Computed values

Nb4Ru4CN3 (P-1) was studied in HSEsol (remark: doubtful: it includes the strain energy of another functional's geometry), where its energy difference ΔE with respect to the I4mm ordered configuration equals -6.723 meV atom⁻¹.
Within hybrid DFT (HSE06), HfZrTi2As2 (#63) (remark: doubtful: it includes the strain energy of another functional's geometry) is found to have an energy difference ΔE with respect to the I4mm ordered configuration of 0.069 meV atom⁻¹.